Calculated properties

- aqueous ScCl<sub>2</sub>(H<sub>2</sub>O)-OSc(OH)<sub>2</sub>(H<sub>2</sub>O) + H<sub>2</sub>O<sub>2</sub> reaction (Sc–O cleaved, etchant O–O bond preserved, Sc<sub>2</sub>O<sub>3</sub> cluster model), 3 extra explicit H2O, [etchant] = 1 M, incoming ligand coordinates to the metal first: B3LYP-D4/C-PCM (remark: this method missed its lab check; the metal has fewer neighbors than in many solids, so may react far more easily than its film; the metal may hold too few waters; ωB97M-V's barriers on metals are below measured ones; forms with a further bridge, which can be much lower, were left out) Gibbs free energy rise ΔG (25 °C, between the two barrier-defining points of ωB97M-V) 47.7 kJ/mol
- unfunctionalized (0001) face of hexagonal La<sub>2</sub>O<sub>3</sub>, C atom (bonded to O and 2 C, and to O of the surface) of intact adsorbed hexafluoroacetylacetone (enol), 0.83 nm⁻² coverage: PBEsol ΔSCF on r2SCAN+rVV10 geometries (remark: not checked against measurements; a little less sure, as it converged slowly) change in carbon 1s binding energy from that of carbon bonded to O and 2 C in gaseous hexafluoroacetylacetone at heavy-atom distances of 1.23, 1.43 and 1.54 Å -1.33 eV
- Pd_3/θ-TaN(0001) with 1 ML NH occupying the next N sites, minimum-energy configuration found, non-reacted with the surface: r2SCAN+rVV10 (remark: this method missed its lab check; rests on an intact structure that is metastable against reacting with the surface; the program warned about an electronic state; the slab's magnetism may be an artefact; an idealized termination) ΔE for detaching one adatom to infinite separation on the surface 1.47 eV
- 4H-SiC (P6<sub>3</sub>mc, #186), beryllium incorporated on the silicon sublattice next to phosphorus incorporated on the silicon sublattice, 4H polytype, charge -1, Cs symmetry, atom: the defect's P, with 4 C as neighbours: PBEsol at r2SCAN's lattice Einstein frequency along the stiffest axis (all other atoms fixed) 536 1/cm
- terbium-doped Hf<sub>0.5</sub>Zr<sub>0.5</sub>O<sub>2</sub> in the polar Pca2_1 phase, Tb on 6.25% of cation sites with compensating V_O on 1.56% of O sites, stress-free, Hf<sub>15</sub>Zr<sub>15</sub>Tb<sub>2</sub>O<sub>63</sub> SQS supercell, one configuration: DFT (LDA) (remark: not checked against measurements; 4f levels left out) computed electronic band gap (counting any defect levels) 3.34 eV
- SiO<sub>2</sub>/Si(001) (model 2), Si dangling bond (backed by three Si, a model of the Pb1 centre) near the interface, 1.1 Å into the Si from interface 2, total charge 0, reaction: Si• + HF → Si-F + H: HISS (remark: one path at one site in one model; the released atom ends up bonded, not free; an end point may not be fully relaxed; not checked against measurements) forward activation energy 1.48 eV
- MgZnO<sub>2</sub>:Si (space group Pmc2₁) with Si substituting 6.25% of Zn, [Si_Zn] = 1.3×10²¹ cm⁻³, ordered alloy, periodically repeated neutral dopants, lattice constants fixed at the undoped r2SCAN values: DFT-r2SCAN (remark: the same calculation in HSE06 missed its lab check) change in the electron optical mass on including SOC (rigid bands of the undoped host filled with as many electrons) 0.0 %
- orthorhombic IrSi (Pnma, #62), platinum incorporated on the silicon sublattice, chemical-potential range limited by precipitation of the pure elements or by vacancies forming spontaneously, without other compounds as competing phases: RPBE on r2SCAN geometries (remark: not checked against measurements) dissolution energy of Pt from bulk Pt (Ir-rich) 1.45 eV, dissolution energy of Pt from bulk Pt (Si-rich) 2.78 eV
- OH-terminated α-cristobalite SiO<sub>2</sub>(101) with 4.9 single Si-OH groups per nm², band of the Si-O stretch of OH bonded to Si (mixed with the bend of OH bonded to Si; motion of the slab's own bonds; the lower in wavenumber of 2 such; one mode per cell) at the reacting site before the step O-HfCl3* + Me2NNH2 → O-HfCl2(NHNMe2)* + HCl (earlier: HfCl4 binds at O-H and loses Cl as HCl), in-plane cell area of 1.6 nm²: DFT-PBEsol (remark: not checked against measurements) absolute IR intensity A per cell (E-field perpendicular to the surface) 0.0 km/mol
- regular Hf atom (as a self-trapping site) near the interface of La-doped HfO2/SiO2 on Si(001), 0.7 Å into the amorphous HfO2 from interface 2, the first interface of SiO2 with HfO2, at a site bonded to 5 O, Fermi level at the VBM of Si: HISS (remark: one site in one model; not checked against measurements) relative formation energy at q = 0, referenced to the neutral site as built 0.00 eV
- tetragonal ordered In<sub>0.5</sub>Al<sub>0.5</sub>P (P-4m2, #115), silicon incorporated on the phosphorus sublattice: DD-RSH-CAM (remark: this method missed its lab check on levels) E<sub>ZPL</sub> (electron capture, initial charge 0) 1.63 eV, reorganisation energy λ for electron capture by a centre of charge 0 0.29 eV, avg. phonon energy (e⁻ capture at q = 0) 33 meV, Huang–Rhys factor (lower bound) for electron capture in the 0 charge state 8.8, classical NMP barrier (e⁻ capture, initial charge state 0) 1.56 eV, peak emission energy E<sub>em</sub> for electron capture at charge 0 (if radiative) 1.35 eV
- near-interfacial V_N in an amorphous Al<sub>2</sub>O<sub>3</sub>/Si<sub>3</sub>N<sub>4</sub> bilayer, both layers amorphous, at a depth of 5.2 Å in amorphous Si<sub>3</sub>N<sub>4</sub> from interface 2, 3-fold coordinated by Si: HISS (remark: one site in one model; one charge is only metastable; the defect moves or rebonds away from this site; its rebonding leaves an atom further out short of a bond; not converged with the cell's size; the same calculation in HSE06 missed its lab check) Fermi level above the amorphous Si<sub>3</sub>N<sub>4</sub> VBM at which charge states +3 and +2 have equal formation energy 5.91 eV